Computed values

Q: What does LAK with a full core hole on r2SCAN geometries give for an O atom (neighbours Ga at 1.83 Å (which has 4 O), Zn at 1.95 Å (4 O), Zn at 2.04 Å (4 O), Zn at 2.10 Å (5 O)) in a-GaZnO (Ga:Zn = 1:5) (defect-free, quenched sample 2, 1 eV broadening, energy scale calibrated to ZnO's measured peak) (remark: such values missed their lab check; a learned potential made the glass)?
A: The leading-edge position of the O K-edge XAS at σ_abs = 0.25 Mb is 532.35 eV, the spectral centroid E_c of the oxygen K-edge absorption in the range 528 to 548 eV is 539.00 eV, the O K-edge XAS peak position (1st of 4 peaks) is 535.1 eV, the E_peak (O K-edge XAS, 2nd of 4 peaks) is 537.1 eV, the O K-edge absorption peak energy (3rd of 4 peaks) is 542.4 eV and the position of the 4th of 4 absorption peaks at the O K edge is 546.1 eV.

Q: What does r2SCAN with half a core hole give for an O atom (neighbours In at 2.09 Å (which has 5 O), In at 2.15 Å (7 O), Zn at 2.17 Å (5 O), In at 2.18 Å (5 O)) in amorphous In-Ga-Zn oxide (In:Ga:Zn = 3:1:2) (defect-free, quenched sample 7, 1 eV broadening, energy scale calibrated to ZnO's measured peak) (remark: such values missed their lab check; a learned potential made the glass)?
A: The leading-edge position of the O K-edge XAS at σ_abs = 0.25 Mb is 531.58 eV, the spectral centroid E_c of the oxygen K-edge absorption in the range 528 to 548 eV is 538.34 eV, the O K-edge XAS peak position (1st of 2 peaks) is 533.3 eV and the E_peak (O K-edge XAS, 2nd of 2 peaks) is 539.5 eV.

Q: What does LAK with a full core hole on r2SCAN geometries give for an O atom (neighbours In at 2.19 Å (which has 6 O), In at 2.23 Å (6 O), In at 2.29 Å (6 O), In at 2.36 Å (6 O)) in amorphous In-Ga oxide (In:Ga = 3:1) (defect-free, quenched sample 6, 1 eV broadening, energy scale calibrated to ZnO's measured peak) (remark: such values missed their lab check; a learned potential made the glass)?
A: The leading-edge position of the O K-edge XAS at σ_abs = 0.25 Mb is 531.08 eV, the spectral centroid E_c of the oxygen K-edge absorption in the range 528 to 548 eV is 538.05 eV, the O K-edge XAS peak position (1st of 4 peaks) is 532.4 eV, the E_peak (O K-edge XAS, 2nd of 4 peaks) is 538.7 eV, the O K-edge absorption peak energy (3rd of 4 peaks) is 542.4 eV and the position of the 4th of 4 absorption peaks at the O K edge is 545.0 eV.

Q: What does r2SCAN with half a core hole give for an O atom (neighbours Ga at 1.82 Å (which has 3 O), Ga at 1.89 Å (4 O), Zn at 1.93 Å (3 O); 2.92 Å from the defect) at an O vacancy (charge +2; the missing O was bonded to 2 Ga and 2 Zn; nearest metals Ga at 2.5 Å, Zn at 2.6 Å, Zn at 3.0 Å, Ga at 3.1 Å and Zn at 3.1 Å) in a-GaZnO (Ga:Zn = 1:1) (1 eV broadening, energy scale calibrated to ZnO's measured peak) (remark: such values missed their lab check; a learned potential made the glass)?
A: The leading-edge position of the O K-edge XAS at σ_abs = 0.25 Mb is 532.70 eV, the spectral centroid E_c of the oxygen K-edge absorption in the range 528 to 548 eV is 539.18 eV, the O K-edge XAS peak position (1st of 2 peaks) is 534.4 eV and the E_peak (O K-edge XAS, 2nd of 2 peaks) is 538.9 eV.

Q: What does r2SCAN with half a core hole give for an O atom (neighbours Ga at 1.88 Å (which has 4 O), Ga at 1.88 Å (4 O), Ga at 2.05 Å (5 O)) in a-InGaZnO (In:Ga:Zn = 3:2:1) (defect-free, quenched sample 3, 1 eV broadening, energy scale calibrated to ZnO's measured peak) (remark: such values missed their lab check; a learned potential made the glass)?
A: The leading-edge position of the O K-edge XAS at σ_abs = 0.25 Mb is 532.55 eV, the spectral centroid E_c of the oxygen K-edge absorption in the range 528 to 548 eV is 539.16 eV, the O K-edge XAS peak position (1st of 2 peaks) is 536.9 eV and the E_peak (O K-edge XAS, 2nd of 2 peaks) is 539.1 eV.

Q: What does LAK with a full core hole on r2SCAN geometries give for the mean spectrum of 8 random O atoms in amorphous In-Ga oxide (In:Ga = 2:1) (defect-free, quenched sample 6, 1 eV broadening, energy scale calibrated to ZnO's measured peak) (remark: such values missed their lab check; a learned potential made the glass)?
A: The leading-edge position of the O K-edge XAS at σ_abs = 0.25 Mb is 531.62 eV, the spectral centroid E_c of the oxygen K-edge absorption in the range 528 to 548 eV is 538.35 eV, the O K-edge XAS peak position (1st of 2 peaks) is 533.4 eV and the E_peak (O K-edge XAS, 2nd of 2 peaks) is 538.4 eV.

Task: estimate the LAK with a full core hole on r2SCAN geometries result for an O atom (of a hydroxyl; neighbours Ga at 2.03 Å (which has 5 O), In at 2.26 Å (6 O), Zn at 2.38 Å (5 O); H at 0.968 Å; 0.97 Å from the defect) at interstitial H (charge +1; as a hydroxyl; nearest metals Ga at 2.5 Å, Zn at 2.7 Å, Zn at 2.7 Å, In at 2.8 Å and Zn at 2.8 Å) in non-crystalline InGaZnO4 formed by cooling at 3 kelvin per picosecond (1 eV broadening, energy scale calibrated to ZnO's measured peak) (remark: such values missed their lab check; a learned potential made the glass).
Answer: leading-edge position of the O K-edge XAS at σ_abs = 0.25 Mb 532.90 eV, spectral centroid E_c of the oxygen K-edge absorption in the range 528 to 548 eV 539.12 eV, O K-edge XAS peak position (1st of 4 peaks) 535.1 eV, E_peak (O K-edge XAS, 2nd of 4 peaks) 538.2 eV, O K-edge absorption peak energy (3rd of 4 peaks) 540.4 eV and position of the 4th of 4 absorption peaks at the O K edge 543.5 eV

Q: What does LAK with a full core hole on r2SCAN geometries give for an O atom (neighbours Zn at 1.81 Å (which has 3 O), Zn at 1.88 Å (4 O), Zn at 2.06 Å (4 O), Zn at 2.07 Å (4 O); 2.76 Å from the defect) at an O vacancy (charge +2; the missing O was bonded to 1 In and 3 Zn; nearest metals Zn at 2.4 Å, In at 2.4 Å, Zn at 2.5 Å, Zn at 2.7 Å and Zn at 2.9 Å) in a-InZnO (In:Zn = 1:3) (1 eV broadening, energy scale calibrated to ZnO's measured peak) (remark: such values missed their lab check; a learned potential made the glass)?
A: The leading-edge position of the O K-edge XAS at σ_abs = 0.25 Mb is 531.41 eV, the spectral centroid E_c of the oxygen K-edge absorption in the range 528 to 548 eV is 538.57 eV and the E_peak of the O K-edge absorption (single peak) is 536.1 eV.

Q: What does r2SCAN with a full core hole give for an O atom (neighbours In at 2.18 Å (which has 6 O), In at 2.25 Å (6 O), In at 2.25 Å (7 O), In at 2.28 Å (6 O)) in a-InZnO (In:Zn = 5:1) (defect-free, quenched sample 6, 1 eV broadening, energy scale calibrated to ZnO's measured peak) (remark: such values missed their lab check; a learned potential made the glass)?
A: The leading-edge position of the O K-edge XAS at σ_abs = 0.25 Mb is 531.43 eV, the spectral centroid E_c of the oxygen K-edge absorption in the range 528 to 548 eV is 538.37 eV, the O K-edge XAS peak position (1st of 3 peaks) is 533.0 eV, the E_peak (O K-edge XAS, 2nd of 3 peaks) is 538.4 eV and the O K-edge absorption peak energy (3rd of 3 peaks) is 543.3 eV.

Q: What does r2SCAN with half a core hole give for an O atom (neighbours Ga at 1.91 Å (which has 4 O), Zn at 2.00 Å (4 O), Zn at 2.00 Å (4 O), Zn at 2.04 Å (4 O)) in a-GaZnO (Ga:Zn = 1:2) (defect-free, quenched sample 5, 1 eV broadening, energy scale calibrated to ZnO's measured peak) (remark: such values missed their lab check; a learned potential made the glass)?
A: The leading-edge position of the O K-edge XAS at σ_abs = 0.25 Mb is 532.54 eV, the spectral centroid E_c of the oxygen K-edge absorption in the range 528 to 548 eV is 539.09 eV, the O K-edge XAS peak position (1st of 3 peaks) is 534.5 eV, the E_peak (O K-edge XAS, 2nd of 3 peaks) is 536.3 eV and the O K-edge absorption peak energy (3rd of 3 peaks) is 539.2 eV.

Q: What does LAK with a full core hole on r2SCAN geometries give for the mean spectrum of 64 random O atoms in a-InGaZnO (In:Ga:Zn = 3:1:1) (defect-free, 1 eV broadening, energy scale calibrated to ZnO's measured peak) (remark: such values missed their lab check; a learned potential made the glass)?
A: The leading-edge position of the O K-edge XAS at σ_abs = 0.25 Mb is 531.70 eV, the spectral centroid E_c of the oxygen K-edge absorption in the range 528 to 548 eV is 538.38 eV, the O K-edge XAS peak position (1st of 2 peaks) is 533.9 eV and the E_peak (O K-edge XAS, 2nd of 2 peaks) is 537.7 eV.

Q: What does LAK with a full core hole on r2SCAN geometries give for an O atom (of a hydroxyl; neighbours Ga at 1.84 Å (which has 4 O), Ga at 1.93 Å (5 O); H at 1.008 Å; 1.01 Å from the defect) at interstitial H (charge +1; as a hydroxyl; nearest metals Ga at 2.3 Å, Ga at 2.5 Å, Ga at 2.5 Å, Ga at 2.7 Å and Zn at 2.8 Å) in a-GaZnO (Ga:Zn = 2:1) (1 eV broadening, energy scale calibrated to ZnO's measured peak) (remark: such values missed their lab check; a learned potential made the glass; includes a lasting rearrangement of the glass)?
A: The leading-edge position of the O K-edge XAS at σ_abs = 0.25 Mb is 534.10 eV, the spectral centroid E_c of the oxygen K-edge absorption in the range 528 to 548 eV is 540.17 eV, the O K-edge XAS peak position (1st of 2 peaks) is 536.2 eV and the E_peak (O K-edge XAS, 2nd of 2 peaks) is 538.7 eV.

Task: estimate the r2SCAN with a full core hole result for an O atom (neighbours Ga at 1.88 Å (which has 4 O), In at 2.13 Å (5 O), In at 2.17 Å (6 O); 2.78 Å from the defect) at an O vacancy (charge +2; the missing O was bonded to 2 In, 1 Ga and 1 Zn; nearest metals In at 2.0 Å, Zn at 2.0 Å, In at 2.4 Å, Ga at 2.6 Å and Ga at 3.6 Å) in amorphous In-Ga-Zn oxide (In:Ga:Zn = 2:3:1) (1 eV broadening, energy scale calibrated to ZnO's measured peak) (remark: such values missed their lab check; a learned potential made the glass).
Answer: leading-edge position of the O K-edge XAS at σ_abs = 0.25 Mb 531.36 eV, spectral centroid E_c of the oxygen K-edge absorption in the range 528 to 548 eV 538.42 eV, O K-edge XAS peak position (1st of 4 peaks) 532.9 eV, E_peak (O K-edge XAS, 2nd of 4 peaks) 535.0 eV, O K-edge absorption peak energy (3rd of 4 peaks) 538.0 eV and position of the 4th of 4 absorption peaks at the O K edge 545.2 eV

Q: What does r2SCAN with a full core hole give for an O atom (neighbours Zn at 1.96 Å (which has 4 O), Zn at 2.03 Å (4 O), Zn at 2.03 Å (4 O), In at 2.16 Å (5 O)) in a-InZnO (In:Zn = 1:5) (defect-free, quenched sample 6, rearranged to a lower form, 1 eV broadening, energy scale calibrated to ZnO's measured peak) (remark: such values missed their lab check; a learned potential made the glass)?
A: The leading-edge position of the O K-edge XAS at σ_abs = 0.25 Mb is 531.85 eV, the spectral centroid E_c of the oxygen K-edge absorption in the range 528 to 548 eV is 538.70 eV, the O K-edge XAS peak position (1st of 4 peaks) is 533.9 eV, the E_peak (O K-edge XAS, 2nd of 4 peaks) is 536.6 eV, the O K-edge absorption peak energy (3rd of 4 peaks) is 539.1 eV and the position of the 4th of 4 absorption peaks at the O K edge is 543.3 eV.

Task: estimate the LAK with a full core hole on r2SCAN geometries result for an O atom (neighbours Ga at 1.86 Å (which has 4 O), Ga at 1.91 Å (4 O), In at 2.16 Å (5 O)) in a-InGaO (In:Ga = 1:2) (defect-free, quenched sample 1, 1 eV broadening, energy scale calibrated to ZnO's measured peak) (remark: such values missed their lab check; a learned potential made the glass).
Answer: leading-edge position of the O K-edge XAS at σ_abs = 0.25 Mb 532.43 eV, spectral centroid E_c of the oxygen K-edge absorption in the range 528 to 548 eV 538.33 eV, O K-edge XAS peak position (1st of 3 peaks) 534.0 eV, E_peak (O K-edge XAS, 2nd of 3 peaks) 536.6 eV and O K-edge absorption peak energy (3rd of 3 peaks) 539.0 eV

Q: What does r2SCAN with half a core hole give for an O atom (neighbours Ga at 1.85 Å (which has 5 O), In at 2.08 Å (5 O), In at 2.11 Å (5 O)) in amorphous In-Ga-Zn oxide (In:Ga:Zn = 10:1:1) (defect-free, quenched sample 7, 1 eV broadening, energy scale calibrated to ZnO's measured peak) (remark: such values missed their lab check; a learned potential made the glass)?
A: The leading-edge position of the O K-edge XAS at σ_abs = 0.25 Mb is 531.85 eV, the spectral centroid E_c of the oxygen K-edge absorption in the range 528 to 548 eV is 538.82 eV, the O K-edge XAS peak position (1st of 2 peaks) is 534.6 eV and the E_peak (O K-edge XAS, 2nd of 2 peaks) is 537.3 eV.

Q: What does r2SCAN with half a core hole give for an O atom (of a hydroxyl; neighbours In at 2.11 Å (which has 5 O), In at 2.12 Å (6 O); H at 0.973 Å; 0.97 Å from the defect) at interstitial H (charge +1; as a hydroxyl; nearest metals In at 2.7 Å, In at 2.7 Å, In at 2.8 Å, Ga at 3.0 Å and Ga at 3.4 Å) in a-InGaO (In:Ga = 1:1) (1 eV broadening, energy scale calibrated to ZnO's measured peak) (remark: such values missed their lab check; a learned potential made the glass)?
A: The leading-edge position of the O K-edge XAS at σ_abs = 0.25 Mb is 533.18 eV, the spectral centroid E_c of the oxygen K-edge absorption in the range 528 to 548 eV is 540.13 eV, the O K-edge XAS peak position (1st of 2 peaks) is 534.5 eV and the E_peak (O K-edge XAS, 2nd of 2 peaks) is 540.2 eV.

Q: What does LAK with a full core hole on r2SCAN geometries give for an O atom (neighbours Ga at 1.84 Å (which has 4 O), Zn at 2.01 Å (4 O), In at 2.11 Å (6 O), In at 2.59 Å (7 O)) in amorphous In-Ga-Zn oxide (In:Ga:Zn = 1:2:1) (defect-free, quenched sample 7, 1 eV broadening, energy scale calibrated to ZnO's measured peak) (remark: such values missed their lab check; a learned potential made the glass)?
A: The leading-edge position of the O K-edge XAS at σ_abs = 0.25 Mb is 532.34 eV, the spectral centroid E_c of the oxygen K-edge absorption in the range 528 to 548 eV is 538.46 eV, the O K-edge XAS peak position (1st of 2 peaks) is 534.1 eV and the E_peak (O K-edge XAS, 2nd of 2 peaks) is 537.7 eV.

Q: What does r2SCAN with a full core hole give for an O atom (neighbours Ga at 1.84 Å (which has 4 O), In at 2.13 Å (5 O), In at 2.18 Å (6 O); 2.51 Å from the defect) at an O vacancy (charge 0; the missing O was bonded to 1 In and 2 Ga; nearest metals Ga at 1.5 Å, Ga at 1.7 Å, In at 2.2 Å, Ga at 3.5 Å and Ga at 3.6 Å) in a-InGaO (In:Ga = 1:5) (1 eV broadening, energy scale calibrated to ZnO's measured peak) (remark: such values missed their lab check; a learned potential made the glass)?
A: The leading-edge position of the O K-edge XAS at σ_abs = 0.25 Mb is 531.85 eV, the spectral centroid E_c of the oxygen K-edge absorption in the range 528 to 548 eV is 538.15 eV, the O K-edge XAS peak position (1st of 3 peaks) is 533.6 eV, the E_peak (O K-edge XAS, 2nd of 3 peaks) is 535.9 eV and the O K-edge absorption peak energy (3rd of 3 peaks) is 539.5 eV.

Q: What does LAK with a full core hole on r2SCAN geometries give for an O atom (neighbours Zn at 1.96 Å (which has 4 O), In at 2.03 Å (4 O), In at 2.07 Å (5 O)) in a-InGaZnO (In:Ga:Zn = 1:1:2) (defect-free, quenched sample 8, 1 eV broadening, energy scale calibrated to ZnO's measured peak) (remark: such values missed their lab check; a learned potential made the glass)?
A: The leading-edge position of the O K-edge XAS at σ_abs = 0.25 Mb is 530.72 eV, the spectral centroid E_c of the oxygen K-edge absorption in the range 528 to 548 eV is 538.25 eV, the O K-edge XAS peak position (1st of 3 peaks) is 532.6 eV, the E_peak (O K-edge XAS, 2nd of 3 peaks) is 538.2 eV and the O K-edge absorption peak energy (3rd of 3 peaks) is 545.2 eV.

Q: What does LAK with a full core hole on r2SCAN geometries give for an O atom (neighbours Zn at 1.90 Å (which has 4 O), Zn at 1.92 Å (5 O), In at 2.17 Å (6 O), Zn at 2.50 Å (5 O)) in amorphous In-Ga-Zn oxide (In:Ga:Zn = 2:1:3) (defect-free, quenched sample 1, 1 eV broadening, energy scale calibrated to ZnO's measured peak) (remark: such values missed their lab check; a learned potential made the glass)?
A: The leading-edge position of the O K-edge XAS at σ_abs = 0.25 Mb is 531.29 eV, the spectral centroid E_c of the oxygen K-edge absorption in the range 528 to 548 eV is 538.73 eV, the O K-edge XAS peak position (1st of 3 peaks) is 534.6 eV, the E_peak (O K-edge XAS, 2nd of 3 peaks) is 538.7 eV and the O K-edge absorption peak energy (3rd of 3 peaks) is 545.3 eV.

Q: What does r2SCAN with half a core hole give for the mean spectrum of 8 random O atoms in amorphous In-Zn oxide (In:Zn = 2:1) (defect-free, quenched sample 6, 1 eV broadening, energy scale calibrated to ZnO's measured peak) (remark: such values missed their lab check; a learned potential made the glass)?
A: The leading-edge position of the O K-edge XAS at σ_abs = 0.25 Mb is 531.50 eV, the spectral centroid E_c of the oxygen K-edge absorption in the range 528 to 548 eV is 538.46 eV, the O K-edge XAS peak position (1st of 2 peaks) is 533.7 eV and the E_peak (O K-edge XAS, 2nd of 2 peaks) is 537.3 eV.

Q: What does r2SCAN with half a core hole give for an O atom (neighbours Ga at 1.94 Å (which has 5 O), Zn at 2.04 Å (4 O), Zn at 2.13 Å (4 O), In at 2.16 Å (4 O); 2.65 Å from the defect) at an O vacancy (charge 0; the missing O was bonded to 3 In and 1 Zn; nearest metals In at 1.8 Å, In at 2.0 Å, Zn at 2.1 Å, In at 2.6 Å and Ga at 3.3 Å) in a-InGaZnO (In:Ga:Zn = 2:1:1) (1 eV broadening, energy scale calibrated to ZnO's measured peak) (remark: such values missed their lab check; a learned potential made the glass)?
A: The leading-edge position of the O K-edge XAS at σ_abs = 0.25 Mb is 531.24 eV, the spectral centroid E_c of the oxygen K-edge absorption in the range 528 to 548 eV is 538.75 eV, the O K-edge XAS peak position (1st of 4 peaks) is 534.6 eV, the E_peak (O K-edge XAS, 2nd of 4 peaks) is 537.1 eV, the O K-edge absorption peak energy (3rd of 4 peaks) is 541.5 eV and the position of the 4th of 4 absorption peaks at the O K edge is 544.7 eV.

Q: What does r2SCAN with half a core hole give for an O atom (neighbours Zn at 2.00 Å (which has 4 O), Zn at 2.03 Å (5 O), In at 2.13 Å (5 O), In at 2.19 Å (5 O)) in a-InZnO (In:Zn = 1:2) (defect-free, quenched sample 3, 1 eV broadening, energy scale calibrated to ZnO's measured peak) (remark: such values missed their lab check; a learned potential made the glass)?
A: The leading-edge position of the O K-edge XAS at σ_abs = 0.25 Mb is 531.37 eV, the spectral centroid E_c of the oxygen K-edge absorption in the range 528 to 548 eV is 538.81 eV, the O K-edge XAS peak position (1st of 3 peaks) is 533.5 eV, the E_peak (O K-edge XAS, 2nd of 3 peaks) is 538.8 eV and the O K-edge absorption peak energy (3rd of 3 peaks) is 545.8 eV.

Q: What does r2SCAN with half a core hole give for an O atom (neighbours Ga at 1.77 Å (which has 4 O), Ga at 1.79 Å (4 O)) in a-GaZnO (Ga:Zn = 5:1) (defect-free, quenched sample 2, 1 eV broadening, energy scale calibrated to ZnO's measured peak) (remark: such values missed their lab check; a learned potential made the glass)?
A: The leading-edge position of the O K-edge XAS at σ_abs = 0.25 Mb is 531.81 eV, the spectral centroid E_c of the oxygen K-edge absorption in the range 528 to 548 eV is 538.79 eV, the O K-edge XAS peak position (1st of 3 peaks) is 536.2 eV, the E_peak (O K-edge XAS, 2nd of 3 peaks) is 538.4 eV and the O K-edge absorption peak energy (3rd of 3 peaks) is 542.0 eV.

Q: What does r2SCAN with half a core hole give for the mean spectrum of 64 random O atoms in a-InGaZnO (In:Ga:Zn = 1:3:2) (defect-free, 1 eV broadening, energy scale calibrated to ZnO's measured peak) (remark: such values missed their lab check; a learned potential made the glass)?
A: The leading-edge position of the O K-edge XAS at σ_abs = 0.25 Mb is 532.32 eV, the spectral centroid E_c of the oxygen K-edge absorption in the range 528 to 548 eV is 539.06 eV and the E_peak of the O K-edge absorption (single peak) is 537.6 eV.

Q: What does r2SCAN with half a core hole give for a hydroxyl's O at interstitial H (charge +1) in amorphous-phase In2O3 (remark: such values missed their lab check; a learned potential made the glass; some sites aren't minima in HSE06; some sites include a lasting rearrangement of the glass)?
A: The onset energy E_onset of the O K absorption edge at 0.25 Mb (average of 29 site values, 1 eV broadening, calibrated against the measured ZnO peak) is 533.19 eV, the min E_onset of the O K edge (29 sites, σ_abs = 0.25 Mb, broadening 1 eV, aligned to exp. ZnO peak) is 532.44 eV, the O K-edge XANES onset energy (maximum across 29 sites, 0.25 Mb cross-section criterion, 1 eV broadening, energy scale aligned with the measured ZnO peak) is 534.17 eV, the variability (1 SD) of the O K-edge absorption threshold across 29 sites is 0.42 eV, the site-averaged O K-edge XANES onset energy (6 sites with 2 In nearest neighbors, 0.25 Mb cross-section criterion, 1 eV broadening, energy scale aligned with the measured ZnO peak) is 532.72 eV and the site-averaged O K-edge XANES onset energy (22 sites with 3 In nearest neighbors, 0.25 Mb cross-section criterion, 1 eV broadening, energy scale aligned with the measured ZnO peak) is 533.31 eV.

Task: estimate the r2SCAN with a full core hole result for an O atom (neighbours Ga at 1.84 Å (which has 4 O), Ga at 1.89 Å (4 O), Ga at 1.90 Å (4 O)) in a-InGaZnO (In:Ga:Zn = 1:4:1) (defect-free, quenched sample 8, 1 eV broadening, energy scale calibrated to ZnO's measured peak) (remark: such values missed their lab check; a learned potential made the glass).
Answer: leading-edge position of the O K-edge XAS at σ_abs = 0.25 Mb 533.16 eV, spectral centroid E_c of the oxygen K-edge absorption in the range 528 to 548 eV 538.69 eV, O K-edge XAS peak position (1st of 2 peaks) 534.8 eV and E_peak (O K-edge XAS, 2nd of 2 peaks) 538.2 eV

Q: What does LAK with a full core hole on r2SCAN geometries give for an O atom (neighbours In at 2.12 Å (which has 5 O), In at 2.14 Å (6 O), In at 2.16 Å (5 O)) in a-InZnO (In:Zn = 1:1) (defect-free, quenched sample 7, 1 eV broadening, energy scale calibrated to ZnO's measured peak) (remark: such values missed their lab check; a learned potential made the glass)?
A: The leading-edge position of the O K-edge XAS at σ_abs = 0.25 Mb is 530.99 eV, the spectral centroid E_c of the oxygen K-edge absorption in the range 528 to 548 eV is 538.02 eV, the O K-edge XAS peak position (1st of 3 peaks) is 532.8 eV, the E_peak (O K-edge XAS, 2nd of 3 peaks) is 536.6 eV and the O K-edge absorption peak energy (3rd of 3 peaks) is 539.7 eV.

Task: estimate the r2SCAN with a full core hole result for an O atom (neighbours Zn at 1.92 Å (which has 4 O), Zn at 2.04 Å (4 O), Ga at 2.08 Å (4 O), In at 2.12 Å (5 O); 2.49 Å from the defect) at an O vacancy (charge 0; the missing O was bonded to 2 Ga and 2 Zn; nearest metals Ga at 1.5 Å, Ga at 1.6 Å, Zn at 2.5 Å, Zn at 2.8 Å and Zn at 3.3 Å) in a-InGaZnO (In:Ga:Zn = 1:1:4) (1 eV broadening, energy scale calibrated to ZnO's measured peak) (remark: such values missed their lab check; a learned potential made the glass; includes a lasting rearrangement of the glass).
Answer: leading-edge position of the O K-edge XAS at σ_abs = 0.25 Mb 531.49 eV, spectral centroid E_c of the oxygen K-edge absorption in the range 528 to 548 eV 538.61 eV, O K-edge XAS peak position (1st of 3 peaks) 533.9 eV, E_peak (O K-edge XAS, 2nd of 3 peaks) 535.5 eV and O K-edge absorption peak energy (3rd of 3 peaks) 538.8 eV